Compound, Symmetry, Functional, High-frequency dielectric constant ε_∞ used in the polaron model, Total (electronic + ionic) dielectric constant used for polaron modeling
rhodium orthophosphate, "Imma, orthorhombic", DFT (r2SCAN), 4.64, 6.8